Calculated properties

1. thermal ALD of Ir on Ir(111) from Ir(CH2CHCH2)3, then CH3CH(CH3)OH, doses: 10 Pa for 2 s then 100 Pa for 10 s, with 5 s purges: a mean-field microkinetic model on r2SCAN+rVV10//rev-vdW-DF2 (worse than guessing on published processes) (remark: this model missed its lab check; the precursor already loosens a ligand as it lands; the model has no sink for the precursor's carbon, so any that stays limits growth; no growth of Ir, with solid C favoured; that may be false, as this functional puts deposition too far uphill) net Ir growth per cycle at 200 °C 0.0077 atoms/nm²
2. shorted capacitor of polar (Pca21) Hf0.5Zr0.5O2 (001) on Ti-ended TiN(111) and under Ta-ended TaN(111), 8 cation planes thick, ordered alloy, rock-salt TiN and rock-salt TaN strained to fit the film, abrupt single-domain model, polarization counted from cubic fluorite, polarized away from the top interface, at the interface that the polarization points away from: r2SCAN+rVV10 (remark: not checked against measurements; an electrode reconstructed; the film became distorted at an interface) areal density of O(film)–Ta(electrode) contacts 22.7 per nm², smallest interatomic separation between film-side O and electrode-side Ta 2.11 Å, average contact length d_avg from oxygen in the film to tantalum in the electrode 2.18 Å, areal density of Hf(film)–Ta(electrode) contacts 13.9 per nm², smallest interatomic separation between film-side Hf and electrode-side Ta 2.90 Å, average contact length d_avg from hafnium in the film to tantalum in the electrode 3.50 Å
3. gas-phase reaction Ta(CH3)2(OH)Cl2 + H2O → Ta(CH3)(OH)2Cl2 + CH4: CCSD(T)//ωB97X-D3(BJ) (remark: the same calculation in ωB97M-V missed its lab check on transition metals' reaction enthalpies) reaction enthalpy ΔH_r (298 K) -144.4 kJ/mol
4. rutile TiO2 (P4_2/mnm), vacant titanium site (VTi), spin state with total moment 2 μB for defect charge 0 and 1 μB for defect charge -1: DD-r2SCAN (remark: one charge is never the lowest (negative U); depends on the cell's size; such values missed their lab check) vertical emission energy for recombination of a conduction band electron with the defect in charge state 0 0.41 eV
5. adsorbate-free Ru(0001), Ru atom (in C14H18Ru; bonded to H and 6 C, and to 3 Ru of the surface) of reacted Ru(EtCp)2 (rearranged), surface coverage 0.99 nm⁻²: r2SCAN ΔSCF on r2SCAN+rVV10 geometries (remark: its lab check passed, but had no case like this; other products may be lower; less sure for a transition metal in a compound) binding energy of the Ru 3d5/2 photoemission line (zero at the Fermi level, calibrated using one measured line) 280.04 eV, ruthenium 3d5/2 core-electron binding energy shift (ΔCEBE) from the same level in the substrate 0.04 eV, initial-state contribution to the substrate-referenced ruthenium 3d5/2 binding-energy shift -0.29 eV, relaxation contribution to the Ru 3d5/2 chemical shift with respect to the substrate peak 0.33 eV
6. subsurface N interstitial in CoSi(100) (Co/Si termination), 1.3 nitrogen atoms per nm², in the most stable of the sites lying 2.15 to 4.3 Å under the surface: rev-vdW-DF2 (remark: this method missed its lab check on pure metals) energy relative to the N adatom 2.20 eV
7. Ta2AlC (P63/mmc), Zr migration by the vacancy mechanism, starting from Zr on Al's site and a vacancy of Al, whose lowest pair has Zr moved to Ta's site: r²SCAN transition-state zirconium magnetic moment 0 Bohr magnetons, relaxation volume at the saddle point 7.6 Å3, shortest Zr-Ta interatomic distance at the saddle point 2.67 Å, shortest Zr-Al interatomic distance at the saddle point 2.69 Å
8. β-Si3N4(0001) with NH2 and NH coverages of 6.0 and 6.0 nm⁻², band of the Si-N stretch of NH2 bonded to Si (mixed with the motion of the slab's own bonds; 4 modes per cell) at the reacting site before the step N-H* + Hf(MeCp)2Me(OMe) → N-Hf(MeCp)2(OMe)* + CH4, simulation cell of 1.5 nm²: r2SCAN+rVV10 (remark: such values missed their lab check in r2SCAN+rVV10) harmonic frequency ω of the band's lowest-frequency mode 833 cm^-1, position of the band's highest-lying mode in the harmonic approximation 847 cm^-1, harmonic frequency (E ⊥ surface) 847 cm^-1, harmonic IR band position for light polarized parallel to the surface 834 cm^-1
9. NbAl3 (I4/mmm), boron in an interstitial position (B_i), B at its preferred site, with 4 Al and 2 Nb in its coordination shell: r²SCAN shortest boron-aluminum distance 2.03 Å, shortest boron-niobium distance 2.09 Å, distance from B to the nearest ideal Nb lattice site 1.92 Å
10. Co (P6_3/mmc), helium in an interstitial position (He_i), ferromagnetic, most stable site, He taken from He gas: r2SCAN on rescaled RPBE geometries (remark: not checked against measurements; this functional tends to overestimate metals' moments) solution energy E_sol excluding zero-point energy 4.62 eV, E_sol incl. RPBE ZPE 4.71 eV
11. gaseous Mg4(OiPr)4(Me)4 in the saturated vapor over solid Mg4(OiPr)4(Me)4, molecular solid crystallizing in P2/c, primitive cell containing 2 formula units: r2SCAN-D4//rev-vdW-DF2 (remark: the same calculation in rev-vdW-DF2 missed its lab check on differences between like compounds; melting and decomposition are ignored; this method overstates metal-organics' vapor pressures, on average over tenfold) mole fraction at T(P_vap = 1 Torr) 1
12. bimolecular oxidative-addition reaction between RhCl3(g) and Cl2(g) producing RhCl5(g): CCSD(T)//ωB97X-D3(BJ) (remark: the same calculation in ωB97M-V missed its lab check on activation energies; a ground state's spin is unsure; a large T1 diagnostic; part of the path wasn't followed, so the barrier may be higher; its basis overbinds saddles with such heavy atoms, so the barrier is probably too low) enthalpy of activation at 298 K (triplet pathway, from separated reactants) 35.0 kJ/mol
13. hydroxylated (101) face of α-cristobalite SiO2 with 4.9 OH nm⁻² present as single silanols, band of the antisymmetric C-H stretch of CH3 bonded to Ga (4 modes per cell) at the reacting site after the step Hf-O-H* + GaMe3 → Hf-O-GaMe2* + CH4 (earlier: HfCl4 binds at O-H and loses Cl as HCl, then H2O replaces the grafted group's Cl with OH, releasing HCl (three times)), simulation cell of 1.6 nm²: GGA-PBEsol (remark: not checked against measurements; the product may have lower forms) integrated IR absorption intensity per cell, polarised along the surface normal 7.3 km/mol
14. gas-phase reaction AlCl3(py) → AlCl3 + pyridine, py: pyridine: a collision-limit estimate on r2SCAN-D4//PBE0-D3(BJ) (remark: not checked against measurements) log10 of the upper-bound first-order rate constant (s⁻¹) in the high-pressure limit at 200 °C -0.5, log10 of the upper-bound first-order rate constant (s⁻¹) in the high-pressure limit at 300 °C 2.8
15. RuAl (Pm-3m), potassium diffusion by exchange with a vacancy, replacing ruthenium, with a ruthenium-site vacancy as its partner: RPBE on r2SCAN geometries (remark: not checked against measurements; an upper bound; activation energies built on it missed their lab check) migration energy for three-dimensional diffusion 2.32 eV, energy of the highest solute–vacancy exchange transition state above the lowest-energy solute–vacancy pair 0.42 eV
16. clean (010)-oriented NiSi surface (Pnma convention, b shorter than a and c), S atom (in C4H9S; bonded to C, and to 2 Si of the surface) of reacted BuSH (split into C4H9S (on Si) and H (on Si)), surface coverage 0.89 nm⁻²: PBEsol ΔSCF on r2SCAN+rVV10 geometries (remark: its lab check passed, but had no case like this; the thin slab distorts; the surface is metastable, as it has a lower form; other products may be lower) binding energy of the S 2p3/2 photoemission line (zero at the Fermi level, calibrated using one measured line) 162.79 eV
17. zincite (ZnO), copper-vacancy pair (CuZn–VZn), spin state with total moment 3 μB for defect charge 0 and 2 μB for defect charge -1: DD-r2SCAN (remark: a lower electronic state was found; such values missed their lab check) emission FWHM at 0 K for electron capture in charge state 0 0.46 eV
18. Zr2Al2O7 glass, reaction Al-O + H2 → Al-H + H-O of one molecule with one Al-O bond, at a representative 1.73 Å Al–O bond, with the attacked Al coordinated by 4 O, and the leaving O by 2 Al and 1 Zr at 117° and 130° to that bond: r2SCAN+rVV10 (remark: a learned potential made the glass; the attacked bond doesn't fully break) theoretical zone-centre energy gap of the cell at the reaction's saddle point 3.12 eV, theoretical zone-center band gap of the reacted supercell 3.66 eV
19. Si3Ge (P-4m2) doped with gallium to 1.9×10²⁰ cm⁻³ (0.521% of the silicon sites), ordered alloy host, neutral dopants in a periodic supercell, site with 2 Si and 2 Ge neighbors, lattice fixed at undoped r2SCAN values, C_2v site, without spin-orbit coupling: r²SCAN (remark: the same calculation in HSE06 missed its lab check; another form is close in energy, and other methods may prefer it) theoretical shift in bandgap energy from the undoped to the doped crystal (host-like band edges) -0.032 eV
20. BN (F-43m), oxygen-hydrogen pair (O_N–H_i), charge +1, spin 1/2, about C3v symmetry, nucleus: N with 4 B at 1.52 to 1.58 Å, 3.26 Å from the atom with the most spin, mean of 3 alike: DD-PBE0 on HSE06 geometries (remark: this charge is never the stable one) isotropic ¹⁴N hfcc 0.56 MHz, axial part b of the ¹⁴N hyperfine interaction (A∥ = a_iso + 2b) 0.28 MHz, ¹⁴N nuclear quadrupole coupling constant -0.44 MHz, Voronoi spin population of the atom 0.003 electrons
21. Ti(N(CH3)2)3Cp adsorbed on Si-terminated C54-TiSi2(111) precovered with 17.6 Ti per nm², A = 1.82 nm²: RPBE//rev-vdW-DF2 (remark: the same calculation in rev-vdW-DF2 missed its lab check on clean surfaces; it binds differently on the clean surface) change in adsorption energy relative to the clean surface (positive = weaker binding) -1.43 eV
22. Al-terminated Al3Ti(110) slab with Pd substituted at one Al site 1.1 Å below the surface: BEEF-vdW on rescaled rev-vdW-DF2 geometries (remark: the same calculation in rev-vdW-DF2 missed its lab check on pure metals) E_sub (Pd replacing Al, solid Pd and Al as references) -0.10 eV, energy of segregation from the corresponding site 4.0 Å deep to this site (negative if favorable) -0.68 eV
23. zircon-type HfSiO4, titanium substituting for hafnium (TiHf), charge -2, spin 1, about Cs symmetry, nucleus: O with 1 Si at 1.59 Å, 1 Hf at 2.00 Å and 1 Ti at 2.71 Å, 2.71 Å from the atom with the most spin: HSE a_iso(¹⁷O) -15.3 MHz, ¹⁷O dipolar hyperfine coupling T (A∥ = a_iso + 2T) -1.51 MHz, e²qQ/h for ¹⁷O -3.72 MHz, η 0.29, Voronoi spin population of the atom 0.030 electrons, s-orbital spin population in the atom's PAW sphere 0.003 electrons
24. fluorinated (111) surface of cubic bixbyite In2O3, 3.4 F atoms/nm², reaction In(dmae)3* → In vacancy + In(dmae)3(g) (dmae = 2-dimethylaminoethoxide) at a top In atom (originally bonded to 3 O and 3 F), cell area 1.78 nm²: r2SCAN+rVV10 (remark: not checked against measurements; a state may be metastable; crowded by its periodic images) energy to desorb the etch product 6.57 eV